Calculated properties

| compound | space group | method | remark | mixing enthalpy with respect to I4/mmm Mo3Si4 and I4/mmm Ta3Si4 [meV/atom] |
|---|---|---|---|---|
| Ta5MoSi8 | No. 38 | LDA | doubtful: it includes the strain energy of another functional's geometry | -0.271 |